## KNaIrF₆ (space group P312, no. 149)
r2SCAN results
calculated band gap with spin-orbit coupling: 0.84 eV

## La₃NpP₂N₈ (space group P3̄m1, no. 164)
r2SCAN results
calculated band gap with spin-orbit coupling: 0.27 eV

## Pb₂FeIrO₈ (space group Cmmm, no. 65)
r2SCAN results
calculated band gap with spin-orbit coupling: 0.05 eV

## NiPaIrO6 (space group P42nm)
r²SCAN+U results
calculated band gap with spin-orbit coupling: 0.51 eV

## Li₂Hg₂IrO₆ (space group C2/m, no. 12)
r2SCAN results
calculated band gap with spin-orbit coupling: 0.32 eV

## Cs₂Hg₂UCl₆ (space group C2/m, no. 12)
r²SCAN+rVV10 results
calculated band gap with spin-orbit coupling: 1.01 eV

## Ga₂TeSeS (space group Cc, no. 9)
HSE06 results
calculated band gap with spin-orbit coupling: 2.20 eV
calculated least direct gap with spin-orbit coupling: 2.22 eV

## Cs₃Er₂PuS₆ (space group C2/m, no. 12)
r²SCAN+rVV10 results
remark: 4f levels left out
calculated band gap with spin-orbit coupling: 0.72 eV

## TlErSnCl6 (space group P312)
HSE06 results
remark: 4f levels left out
calculated band gap with spin-orbit coupling: 4.27 eV
calculated least direct gap with spin-orbit coupling: 4.38 eV

## PtSe (space group P42/mmc)
GW (G0W0 from HSE06) results
calculated band gap with spin-orbit coupling: 1.09 eV

## La₂CuIrO₆ (space group C2/m, no. 12)
r2SCAN results
calculated band gap with spin-orbit coupling: 0.30 eV

## HgIrBr₆ (space group C2/m, no. 12)
r²SCAN+rVV10 results
calculated band gap with spin-orbit coupling: 0.25 eV

## TlPbPrBr₆ (space group P3̄1c, no. 163)
r²SCAN+rVV10 results
remark: 4f levels left out
calculated band gap with spin-orbit coupling: 3.07 eV
calculated least direct gap with spin-orbit coupling: 3.07 eV

## K₂PmBiSe₄ (space group P2/m, no. 10)
HSE06 results
remark: 4f levels left out
calculated band gap with spin-orbit coupling: 2.01 eV
calculated least direct gap with spin-orbit coupling: 2.04 eV

## BaIrTeO₆ (space group P312, no. 149)
r2SCAN results
calculated band gap with spin-orbit coupling: 0.52 eV

## K₃Er₂BiTe₆ (space group C2/m, no. 12)
HSE06 results
remark: 4f levels left out
calculated band gap with spin-orbit coupling: 1.93 eV
calculated least direct gap with spin-orbit coupling: 1.94 eV